Calculated properties

DFT-r2SCAN gives Hf2SSe2Te (space group Pm) a D(E) averaged from about 0.4 eV below to about 0.4 eV above E_F of 0.057 states/eV per atom.
EAM (force field) gives Fe5Co4Pt (space group P4/mmm) (remark: doubtful: it relaxed to a cell whose proportions differ from the given one's by over 8%) a G_Hill of 73.67 GPa, a VRH-averaged elastic modulus E of 197.2 GPa, a C11 of 250.1 GPa, a C12 of 188.0 GPa, a C13 of 180.9 GPa and a C33 of 236.8 GPa.